Calculated properties

r2SCAN gives a dilute Sc solute in NbRe in Cmmm a Sc solution enthalpy of -0.11 eV, a dissolution energy of scandium at saturation of 0.79 eV and a ΔV_rel(Sc) of 0.7 Å^3.

r2SCAN predicts that a dilute Sc dopant in Hf2MoC3 in P-3m1, No. 164 has a Sc solution enthalpy of -1.97 eV, a dissolution energy of scandium at saturation of -0.44 eV and a ΔV_rel(Sc) of 3.7 Å^3.

r2SCAN gives a dilute Sc solute in Ti5Si4 in P41212 a Sc solution enthalpy of -1.10 eV, a dissolution energy of scandium at saturation of 0.14 eV and a ΔV_rel(Sc) of 5.7 Å^3.

r2SCAN predicts that a dilute Sc dopant in Ti2Si in I4/mcm, No. 140 has a Sc solution enthalpy of 0.60 eV, a dissolution energy of scandium at saturation of 0.68 eV and a ΔV_rel(Sc) of 5.8 Å^3.